First-principles data

cleavage of the Si–Si bond in the Si cluster model Si(OH)₃-SiH₂OH by aqueous F⁻, 3 further explicit waters, etchant at 1 mol/L, associative path by PBE0-D3(BJ)/SMD//B3LYP-D4 (remark: this method missed its lab check) -> ΔG for forming the first intermediate, an adduct, from the separate reactants at 25 °C 22.4 kJ/mol, Gibbs energy ΔG of transition state 3 (hydrogen transfer step) with respect to infinitely separated reactants at 25 °C 29.7 kJ/mol
cleavage of the Si–N bond of the silicon nitride cluster model Si(NHSiH₃)₂(NH₂)-NH₂ by H₃PO₄ in aqueous solution, 3 further explicit waters, etchant at 1 mol/L, associative path by PBE0-D3(BJ)/SMD//B3LYP-D4 (remark: this method missed its lab check) -> ΔG for forming the first intermediate, an adduct, from the separate reactants at 25 °C -38.6 kJ/mol, G_rel of the 2nd TS (2 H transfers, T = 25 °C, zero at isolated reactants) -37.7 kJ/mol, ΔG(separated reactants → adduct Int2) at 25 °C -54.3 kJ/mol, Gibbs free energy of TS3 (Si-N bond cleavage) relative to the separated reactants at 25 °C -35.5 kJ/mol
tin silicate model compound Si(OH)₃-OSn(OH)₃ undergoing neutral Si–O hydrolysis in aqueous medium, 3 further explicit waters, in pure water, associative path by ωB97M-V/C-PCM//B3LYP-D4 (remark: this method missed its lab check; includes the metal's uptake of water; the metal may hold too few waters; forms with a further bridge, which can be much lower, were left out) -> ΔG for forming the first intermediate, an adduct, from the separate reactants at 25 °C 13.3 kJ/mol, ΔG of TS2 vs. separated reactants (H transfer, 25 °C) 14.7 kJ/mol, ΔG(separated reactants → adduct Int2) at 25 °C -4.4 kJ/mol, Gibbs free energy of TS3 (Si-O bond cleavage) relative to the separated reactants at 25 °C 4.7 kJ/mol
aqueous cleavage of the Si-O bond of Si(OSi(OH)3)(OH)2-OSi(OH)3 (a cluster model of SiO2) by HF2⁻, 3 further explicit waters, etchant at 1 mol/L, associative path by r²SCAN-D4/SMD//B3LYP-D4 (remark: this method missed its lab check) -> ΔG for forming the first intermediate, an adduct, from the separate reactants at 25 °C 6.6 kJ/mol